Calculated properties

formula  symmetry  method  result
Pd2SiS4  P4/nmm, #129  rev-vdW-DF2  volume per atom 20 A^3/atom
Cr3Fe3Ge2B  P-62m, #189  r2SCAN  incompressibility 114 GPa